Computed values

When CoNiPt4 (P4/mmm, #123) (+2.25% [100] uniaxial strain) is calculated with r²SCAN, the volume per atom is 14 Å³ per atom.
We ran r²SCAN on Ge3SSe2Y6 (C2/m, #12) and found that its density of states within about 0.4 eV of the Fermi energy is 0.216 states/eV per atom, its highest phonon frequency at q = 0 for the cell used in the calculation is 220.5 cm⁻¹ and its mixing energy relative to Y2GeSe and Y2GeS in the R-3m structure is 3.686 meV per atom.
When BiLi2S4Sb (P2/m, #10) is calculated with r²SCAN, the ΔEf is -0.8 eV/atom.
When Ba2SrO3 (Immm) is calculated with PBEsol, the min. optical phonon freq. at Γ (imag. as negative) is 72.22 cm⁻¹, the direction-averaged optical dielectric constant is 4.187 and the directionally averaged long-wavelength refractive index is 2.046.
We ran PBEsol on Cu2Ga3La (P6/mmm, #191) and found that its density of states within about 0.2 eV of the Fermi energy is 0.308 states/eV per atom, its modulus of rigidity (Hill average) is 50.52 GPa, its E_VRH is 129.6 GPa, its elastic modulus C11 is 148.9 GPa, its elastic modulus C12 is 73.98 GPa and its elastic modulus C13 is 67.13 GPa.
We ran r²SCAN on Ag4Al3 (Immm) (+2% biaxial strain in the (001) plane) and found that its longest Ag bond length in the first coordination shell is 3.035 Å and its out-of-plane strain normal to (001) is -1.440 %.
We ran r²SCAN on AlAu2GaS4 (I-4, #82) and found that its min. optical phonon freq. at Γ (imag. as negative) is -47.89 cm⁻¹.
We ran PBEsol on RbBiSe2 (R-3m) and found that its elastic modulus C33 is 57.93 GPa, its elastic modulus C44 is 23.32 GPa, its VRH Poisson's ratio is 0.264, its longitudinal wave velocity of the polycrystalline aggregate is 3.211 km/s, its polycrystalline shear wave velocity is 1.820 km/s and its θD from elastic constants is 191.0 K.